DFT results

We ran PBE on HfTaGe2Si2 (C2) and found that its volumetric mass density is 9.566 g/cm3, its mean NN distance is 2.638 Å, its unit cell dimension a is 5.046 Å, its lattice parameter b is 8.668 Å, its unit-cell edge length c is 5.114 Å and its angle β between the conventional lattice vectors a and c is 119.5 deg.

We ran SevenNet-0 (machine-learned potential) on NbRuCoAl (P4mm) (-1.6% biaxial strain in the (001) plane) (remark: doubtful: it relaxed to a cell whose proportions differ from the given one's by over 8%; without LO-TO splitting) and found that its highest optical phonon frequency at Γ is 317 cm⁻¹.

When Al2AsSb (R3m, no. 160) (biaxially strained by +1.5% in the (0001) plane) is calculated with LDA (remark: doubtful), the strain energy is 4.562 meV atom⁻¹.

When NbWMoSi6 (Fmm2, no. 42) is calculated with MACE-MPA-0 (machine-learned potential) (remark: without LO-TO splitting), the highest optical phonon frequency at Γ is 409 cm⁻¹.

When TiTaGeSi3 (C2) (-1.2% biaxial strain in the (100) plane) is calculated with PBE, the average volume per atom is 14.6 A^3/atom.

When Ge2Ti2Te5 (P-3m1) (+3% uniaxial strain along [11-20]) is calculated with PBE, the density of states within about 0.2 eV of the Fermi energy is 0.796 states/eV per atom.

We ran GW (G₀W₀@PBE) on Mo2SSe2Te (P3m1) and found that its theoretical minimum vertical band gap is 1.094 eV.

When Hf3GeO8 (P4/mmm, no. 123) is calculated with RPBE (remark: doubtful: it includes the strain energy of another functional's geometry), the ΔE_f is -2.55 eV/atom.